NV⁻ center in 3C-SiC with Sn at a back site under (−0.8, −0.8, 0)% strain
functional: PBE (216 sites)
D_ZFS: 1048 MHz
¹³C Fermi contact term at C1: 82.7 MHz
dipolar hf parameter b (¹³C, C1): 21.7 MHz

neutral VV center in 3C-SiC with Ge at the side site and Sn at the back site under (+1.5, −1.3, −1)% strain
functional: PBE spin-spin tensor
D_ZFS: 1514 MHz
zero-field splitting parameter E: 152 MHz

NV⁻ in diamond with cap Ge at (+2, +2, −2)% strain
functional: PBE (216 sites)
D_ZFS: 1617 MHz
¹³C Fermi contact term at C1: 116 MHz
dipolar hf parameter b (¹³C, C1): 32.3 MHz